formula & symmetry & case & functional & result \\
\hline
Be1 Ge2 N4 Zn1 & Pc & - & r2SCAN meta-GGA & volume per atom 10.2 A^3/atom \\
Ca18 Hf1 Mo4 O36 Os1 & P-3 & (10-12)-oriented surface & r2SCAN meta-GGA & surface energy σ 1.04 J/m^2 \\
Pa1 V26 & Im-3m & (211)-oriented surface & r2SCAN meta-GGA & surface energy σ 2.65 J/m^2 \\
Hf1 K1 N4 Ta2 & P-3m1 & - & DFT (PBEsol) & G-modulus 122 GPa; Young's modulus E 303 GPa \\
Ag1 Mg23 Mo7 N32 Re1 & P1 & - & r2SCANh & volume per atom 12.8 A^3/atom \\
Mg9 P20 Pd1 Si10 & I-4 & V$_{Mg}^{×}$ center, Mg-rich & r2SCAN meta-GGA & formation energy 4.07 eV \\
Hg1 S6 Sc2 Sn1 & I4$_1$/amd & (001)-oriented surface & r2SCAN+rVV10 & surface energy σ 0.60 J/m^2 \\
MgNi3B2 & P6222 & - & r2SCAN meta-GGA & volume per atom 9.8 A^3/atom \\
Y4As3Te & Pm-3m & - & r2SCAN meta-GGA & volume per atom 25.8 A^3/atom \\
SiSe2 & I-42d & As on Se's site & r2SCAN, against HSE06's band edges & donor ionization energy 2.50 eV; E$_A$ − E$_V$ 2.17 eV; depth of the defect's deepest level from the nearer band edge 1.10 eV; acceptor PL peak energy 1.78 eV; defect capture barrier E$_b$ (classical) 1.99 eV \\
Cu2 Ge1 Ni1 & Pmmn & (010)-oriented surface, no spin & r2SCAN meta-GGA & work function 4.87 eV \\
Co4 Fe3 Zn1 & Im-3m & - & r2SCAN meta-GGA & G-modulus 96 GPa; Young's modulus E 247 GPa \\
Rb2Co3Ga13 & Amm2 & (151) surface & r2SCAN+rVV10 & surface energy σ 0.98 J/m^2 \\
Ba4GeSi & P4/mmm & - & r2SCAN meta-GGA & magnetic moment 0.00 μB per atom \\
Co3 O6 Y1 & C2/m & - & r2SCAN meta-GGA & formation energy from the elements -1.96 eV per atom \\
Hf4 N8 Sc3 Ta1 & R-3m & - & r2SCAN meta-GGA & G-modulus 183 GPa; Young's modulus E 445 GPa \\